Simulation summary

Within SCAN+rVV10, Cs$_3$O$_4$F (I4/mmm) (4 GPa) is found to have an average DOS within approximately ±0.2 eV of the Fermi level of 1.223 states/eV per atom.

Mg2SnHg2S5 (R3m) was studied in revTPSS, where its average DOS within approximately ±0.2 eV of the Fermi level equals 0.146 states/eV per atom.

NaBiTa$_2$O$_6$ (Fm$\bar{3}$m) was studied in HSEsol, where its calculated energy band gap equals 0.0 eV.

Within r²SCAN, wurtz-kesterite Ag$_2$ZnSiS$_4$ (+1.5% uniaxial deformation along [010]) is found to have a harmonic mean of the directional hole effective masses of 0.908 m_0, a strain energy of 0.765 meV atom⁻¹ and a longitudinal stress in uniaxial tension (+) or compression (−) of 0.833 GPa.